Computed values

Task: estimate the rev-vdW-DF2 result for Cu(hfac)(vtms) adsorbed on Al-terminated θ-CuAl2(001) precovered with 13.7 H per nm² (1.83 nm² cell, hfac: hexafluoroacetylacetonate, vtms: vinyltrimethylsilane, SiC5H12) (remark: the surface itself rearranges; the layer rearranges into a higher form than its reference, and a lower one may exist; it may split as it lands; may include a further rebuilding of the surface).
Answer: d_Cu–O of the adsorbed species 2.10 angstrom, longest oxygen-carbon bond length in the adsorbate 1.46 angstrom and longest carbon-fluorine bond length in the adsorbate 1.37 angstrom